Simulation summary

## Cu6PbWS8 in F-43m, on the lattice of Cu6PbWSe8
PBEsol results
theoretical E_gap: 0.00 eV

## alpha-MgCl2
optB88-vdW results
theoretical E_gap: 5.46 eV
lab value: band gap 9.2 eV

## Mo2Si in P-62m, at the lattice parameters of Fe2Si
r2SCAN results
theoretical E_gap: 0.00 eV

## La2NiZnO6 in R-3
PBEsol results
theoretical E_gap: 0.98 eV

## ε-TeI4
r2SCAN+D4 results
theoretical E_gap: 2.03 eV

## W2Mo2NbCrC6 in Cm, (001) plane strained biaxially by -1.2%
HSE06 results
theoretical E_gap: 0.00 eV

## C2H12Ga2N2 in P21/c, at a pressure of 1 GPa
HSE12s results
theoretical E_gap: 6.04 eV

## CdRhSi2 in P4/nmm
HSE06 results
theoretical E_gap: 0.00 eV

## Co3AgAl4 in P3m1, on the lattice of Co3CuAl4
PBEsol+SOC results
theoretical E_gap: 0.00 eV

## C4Br2F6Te in C2/c, at the lattice parameters of C4Cl2F6Te
HSE06+D3(BJ) results
theoretical E_gap: 3.58 eV

## Y6WSe12 in R-3
HSE06 results
theoretical E_gap: 0.75 eV

## KAgHgS2 in C2/m, (010) plane strained biaxially by -3%
GW (G0W0@HSE06) results
theoretical E_gap: 1.52 eV

## MgSbSe3 in R-3
DD-r2SCANH results
theoretical E_gap: 1.79 eV

## NpAl3 in Pm-3m, uniaxial ε_[110] = +4.5%, ε⊥ = 0
PBEsol results
remark: not the ground state
theoretical E_gap: 0.00 eV

## Cs2LiCoI6 in P-3m1
HSE06 results
theoretical E_gap: 1.79 eV

## ZnAl2GeO6 in R3
HSE06 results
theoretical E_gap: 5.58 eV